First-principles data

[PBEsol] diffusion of F along the Ir(111)–TaN(0001) coincidence boundary, with Ta-terminated WC-type TaN, matched at 16:13 surface cells, rotated by 13.9°, TaN strained by 2.7% and 2.7% (remark: the same calculation in r2SCAN missed its lab check; an idealized interface; metastable, as the host can rebuild around the defect): energy of the pair of substitutional F and a vacancy on Ir sites above the most stable state of F there = 2.03 eV